With LAK ΔSCF on r2SCAN geometries, we obtain for the metal atom (of those within 4 Å) whose 1s level changes most at interstitial H (charge +1) in a-InGaZnO (In:Ga:Zn = 3:1:2) (remark: not checked against measurements; a learned potential made the glass; some sites aren't minima in HSE06; some sites include a lasting rearrangement of the glass) a 1σ spread of the Ga 2p core-level binding-energy shift over 7 sites where that atom is Ga of 0.37 eV and a 1σ spread of the In 3d core-level binding-energy shift over 11 sites where that atom is In of 0.26 eV.